Within CCSD(T) at the basis limit, H₃Si–F bond activation via AlCl insertion is found to have an energy barrier of the insertion reaction of 67.74 kJ mol⁻¹ and a net energy change from reactants to products of -122.50 kJ mol⁻¹.
Within CCSD(T) at the basis limit, the formation of H₃Ge–BF–OSiH₃ from BF and H₃Ge–OSiH₃ by insertion is found to have an energy barrier of the insertion reaction of 22.15 kJ mol⁻¹ and a net energy change from reactants to products of -293.39 kJ mol⁻¹.
Within CCSD(T) at the basis limit, the formation of H₃Si–InCl–SiH₃ from InCl and H₃Si–SiH₃ by insertion is found to have an energy barrier of the insertion reaction of 206.97 kJ mol⁻¹, a net energy change from reactants to products of 19.43 kJ mol⁻¹ and a singlet–triplet separation of the inserting reagent of 333.24 kJ mol⁻¹.
Within CCSD(T) (PySCF, basis: cc-pV(T+d)Z), the formation of H₃Si–Al(SH)–SiH₃ from Al(SH) and H₃Si–SiH₃ by insertion is found to have an energy barrier of the insertion reaction of 117.78 kJ mol⁻¹.
Within CCSD(T) at the basis limit, the formation of H₃Si–SiFCl–NH₂ from SiFCl and H₃Si–NH₂ by insertion is found to have an energy barrier of the insertion reaction of 15.13 kJ mol⁻¹ and a net energy change from reactants to products of -163.27 kJ mol⁻¹.
Within ωB97M-V (Psi4, basis: jun-cc-pV(Q+d)Z), the formation of H₃C–SiH₂–SnH₃ from SiH₂ and H₃C–SnH₃ by insertion is found to have an energy barrier of the insertion reaction of 17.46 kJ mol⁻¹.
H₃Si–Cl bond activation via BF insertion was studied in CCSD(T) (PySCF, basis: cc-pV(T+d)Z), where its energy barrier of the insertion reaction equals 63.17 kJ mol⁻¹.
the formation of H₃Si–SiCl₂–SiH₃ from SiCl₂ and H₃Si–SiH₃ by insertion was studied in CCSD(T) (PySCF, basis: cc-pV(T+d)Z), where its energy barrier of the insertion reaction equals 87.53 kJ mol⁻¹.
the insertion of SiH(CH3) into H3Si-SeH was studied in CCSD(T) at the basis limit, where its energy barrier of the insertion reaction equals -31.04 kJ mol⁻¹ and its net energy change from reactants to products equals -232.77 kJ mol⁻¹.
Within CCSD(T) at the basis limit, the formation of H₃Si–GeHF–OH from GeHF and H₃Si–OH by insertion is found to have an energy barrier of the insertion reaction of 54.12 kJ mol⁻¹ and a net energy change from reactants to products of -64.67 kJ mol⁻¹.
the formation of H₃Si–BF–SiH₂Cl from BF and H₃Si–SiH₂Cl by insertion was studied in CCSD(T) at the basis limit, where its energy barrier of the insertion reaction equals 87.46 kJ mol⁻¹, its net energy change from reactants to products equals -138.32 kJ mol⁻¹ and its singlet–triplet separation of the inserting reagent equals 352.78 kJ mol⁻¹.
the formation of H₃Si–CF₂–NH₂ from CF₂ and H₃Si–NH₂ by insertion was studied in MP2 (PySCF), where its energy barrier of the insertion reaction equals 12.03 kJ mol⁻¹.